DFT results

At the RPBE//rev-vdW-DF2 level, the reaction AlH3(N(CH3)3)* → AlH3* + N(CH3)3* on Al-terminated γ-TiAl(110) precovered with 3.7 CH3CH(CH3)O per nm² (lateral cell area: 1.37 nm²) (remark: the layer rearranges into a higher form than its reference, and a lower one may exist; it may split as it lands; the search may have missed a lower arrangement of the layer; the barrier may be far too high, as the top wasn't joined to the reactant; no saddle, as the path falls straight to the products; the reactant is unbound in this method, so this means little) shows a ΔE_max of the proposed path vs. adsorbed reactant of 0.47 eV.
According to RPBE//rev-vdW-DF2, the reaction NiCpN* → NiN* + (Cp)* on Al-terminated NiAl(100) (remark: no saddle, and the path may rise further) has a ΔE_max of the proposed path vs. adsorbed reactant of 0.21 eV.
According to rev-vdW-DF2, the reaction Rh(C2H4)2(acac)* → Rh(C2H4)(acac)* + C2H4* on Rh(111) precovered with 10.2 Si per nm² (1.57 nm² cell, acac: acetylacetonate) (remark: this method missed its lab check on clean surfaces' barriers; the surface itself rearranges; a bond is so stretched that an adsorbate may be little more than its pieces; an adsorbed state may be short-lived; no saddle was found on the path; further bonds break past the saddle) has a ΔE_max of the proposed path vs. adsorbed reactant of 0.63 eV.
At the RPBE//rev-vdW-DF2 level, the reaction Al(CH3CH(CH2)CH3)(Cp)* → Al(Cp)* + CH3CH(CH2)CH3* on Al-terminated Al3Ti(110) (remark: no saddle, as the path falls straight to the products) shows a ΔE_max of the proposed path vs. adsorbed reactant of 0.14 eV.
At the RPBE//rev-vdW-DF2 level, the decomposition of MoBr₃* into MoBr₂* and Br* over the Mo/Si-terminated (110) facet of MoSi₂ in its tetragonal phase (remark: no saddle, and the path may rise further) shows a ΔE_max of the proposed path vs. adsorbed reactant of 0.04 eV.
According to rev-vdW-DF2, Al(C₂H₅)₃(ads) → Al(C₂H₅)₂(ads) + C₂H₅(ads) on the Al-terminated (100) surface of RuAl at a PF₃ precoverage of 1.9 nm⁻² (lateral cell area: 1.07 nm²) (remark: this method missed its lab check on clean surfaces' barriers; an adsorbed state may be short-lived; no saddle, and the path may rise further) has a ΔE_max of the proposed path vs. adsorbed reactant of 0.56 eV.
At the r²SCAN+rVV10//rev-vdW-DF2 level, the reaction HI* → H* + I* on Si-terminated NbSi2(10-12) precovered with 9.8 Si per nm² (1.53 nm² cell) (remark: the same calculation in rev-vdW-DF2 missed its lab check on clean surfaces' barriers; an adsorbed state may be short-lived; no saddle, as the path falls straight to the products; the top lies below the separated reactants or products) shows a ΔE_max of the proposed path vs. adsorbed reactant of -0.09 eV.
According to RPBE//rev-vdW-DF2, Si₃H₈* → SiH₃SiH₂* + SiH₃* on Cl-precovered, Si-terminated NiSi₂(111) (8.7 Cl/nm²) (lateral cell area: 1.15 nm²) (remark: the surface itself rearranges; no saddle, and the path may rise further; the reactant is unbound in this method, so this means little; the top lies below the separated reactants or products) has a ΔE_max of the proposed path vs. adsorbed reactant of 2.72 eV.
At the RPBE//rev-vdW-DF2 level, the reaction AlH3(N(CH3)3)* → AlH2(N(CH3)3)* + H* on Al-terminated Al3Ta(110) precovered with 17.9 Ta per nm² (lateral cell area: 1.4 nm²) (remark: a bond is so stretched that an adsorbate may be little more than its pieces; an adsorbed state may be short-lived; it may split as it lands; no saddle, as the path falls straight to the products) shows a ΔE_max of the proposed path vs. adsorbed reactant of 0.09 eV.
At the rev-vdW-DF2 level, BH₂OC(CH₃)(CHC(CH₃)(O))(a) → BHOC(CH₃)(CHC(CH₃)(O))(a) + H(a) on iridium(100) (remark: this method missed its lab check; a bond is so stretched that an adsorbate may be little more than its pieces; a lower, chelated state may have been missed; no saddle was found on the path) shows a ΔE_max of the proposed path vs. adsorbed reactant of 0.00 eV.
At the r²SCAN+rVV10//rev-vdW-DF2 level, the reaction Ni(CH3CH(CH2)NC(CH3)NCH(CH3)CH3)(iPr-amd)* → Ni(iPr-amd)* + CH3CH(CH2)NC(CH3)NCH(CH3)CH3* on Ni/Si-terminated NiSi(010) (axes b < a < c) (iPr-amd: N,N'-diisopropylacetamidinate) (remark: the same calculation in rev-vdW-DF2 missed its lab check; the surface itself rearranges; no saddle, as the path falls straight to the products) shows a ΔE_max of the proposed path vs. adsorbed reactant of 0.07 eV.
At the RPBE//rev-vdW-DF2 level, the reaction Co(CO)₃(NO)* → Co(CO)₂(NO)* + CO* on the Co/Si termination of CoSi(100) precovered by CO at 3.4 per nm² (lateral cell area: 1.17 nm²) (remark: an adsorbed state may be short-lived; it may split as it lands; no saddle, as the path falls straight to the products; further bonds break past the saddle) shows a ΔE_max of the proposed path vs. adsorbed reactant of 0.36 eV.
At the r²SCAN+rVV10//rev-vdW-DF2 level, the reaction Al(CH3CH(CH2)CH3)(CH3)* → Al(CH3CH(CH2)CH3)* + CH3* on Al-terminated D023-ZrAl3(110) (remark: the same calculation in rev-vdW-DF2 missed its lab check; no saddle, as the path falls straight to the products; the top lies below the separated reactants or products) shows a ΔE_max of the proposed path vs. adsorbed reactant of -0.03 eV.
At the RPBE//rev-vdW-DF2 level, the reaction Si2H6* → SiH3SiH2* + H* on Si-terminated TaSi2(10-12) precovered with 9.2 Cl per nm² (1.53 nm² cell) (remark: the surface itself rearranges; the layer rearranges into a lower form than its reference; it may split as it lands; the layer has a lower arrangement that the search missed; counts from the reactant's rearranged layer; the top may be too high, as its layer is in a higher form than the reactant's; may include a further rebuilding of the surface; the layer is metastable; no saddle was found on the path; the reactant is unbound in this method, so this means little) shows a ΔE_max of the proposed path vs. adsorbed reactant of 2.48 eV.
According to RPBE//rev-vdW-DF2, the dissociation of adsorbed SiH₂CH₃ into adsorbed SiHCH₃ and H on Pt(111) (remark: no saddle was found on the path; a reactant or product has no intact minimum; further bonds break past the saddle; the top lies below the separated reactants or products) has a ΔE_max of the proposed path vs. adsorbed reactant of -0.01 eV.
According to RPBE//rev-vdW-DF2, N₂O* → NO* + N* on Mo(110) precovered with 4.5 N(CH₃)₂/nm² (lateral cell area: 1.12 nm²) (remark: an adsorbed state may be short-lived; it may split as it lands; the layer rearranges into a higher form than its reference, and a lower one may exist; no saddle, as the path falls straight to the products) has a ΔE_max of the proposed path vs. adsorbed reactant of 0.04 eV.
At the optB88-vdW//rev-vdW-DF2 level, Al(CH₃)₃* → Al(CH₃)₂* + CH₃* on PF₃-precovered (3.3 nm⁻²) Al/Co-terminated CoAl(110) (lateral cell area: 0.91 nm²) (remark: the same calculation in rev-vdW-DF2 missed its lab check on clean surfaces' barriers; it may split as it lands; no saddle, as the path falls straight to the products; DFT didn't follow the whole path) shows a ΔE_max of the proposed path vs. adsorbed reactant of 0.10 eV.
According to r²SCAN+rVV10//rev-vdW-DF2, the dissociation of adsorbed SiH₂(CH₃)₂ into adsorbed SiH(CH₃)₂ and H on Ni(111) (remark: the same calculation in rev-vdW-DF2 missed its lab check; it probably has a faster way to split; no saddle was found on the path) has a ΔE_max of the proposed path vs. adsorbed reactant of 0.00 eV and a barrier along the proposed path, relative to the gas-phase reactant of -0.38 eV.
At the RPBE//rev-vdW-DF2 level, the reaction Sc(Me-amd)3* → Sc(Me-amd)2* + Me-amd* on Al/Sc-terminated Al3Sc(111) precovered with 6.9 CH3 per nm² (2.03 nm² cell, Me-amd: N,N'-dimethylacetamidinate) (remark: the layer rearranges into a higher form than its reference, and a lower one may exist; no saddle, and the path may rise further; the reactant is unbound in this method, so this means little) shows a ΔE_max of the proposed path vs. adsorbed reactant of 3.31 eV.
According to RPBE//rev-vdW-DF2, the elementary step Mo(N(CH₃)₂)4(NH₃)* → Mo(N(CH₃)₂)4* + NH₃* on the Mo/N-terminated β-Mo₂N(001) surface (remark: the barrier may be far too high, as the path may not begin at the reactant's lowest pose; no saddle, as the path falls straight to the products; further bonds break past the saddle) has a ΔE_max of the proposed path vs. adsorbed reactant of 0.42 eV.
At the RPBE//rev-vdW-DF2 level, the reaction Ru(dmbd)(CO)2* → Ru(dmbd)(CO)* + CO* on Ru(10-15) (dmbd: 2,3-dimethylbutadiene) (remark: a bond is so stretched that an adsorbate may be little more than its pieces; the path may not begin at the reactant's pose; no saddle, as the path falls straight to the products; the top lies below the separated reactants or products) shows a ΔE_max of the proposed path vs. adsorbed reactant of -0.14 eV.